Calculated properties

At the DFT-r2SCAN level, V4Cr3 (R-3m, rhombohedral) shows a distance between the nearest vanadium and chromium atoms of 2.50 Å.